HSE gives ordered CuInS₁.₅Te₀.₅ (C2) (under 3 GPa) a calculated min. direct gap of 1.285 eV. CAM-B3LYP predicts that C₉H₇As₃ (P1̄) has a calculated min. direct gap of 4.136 eV.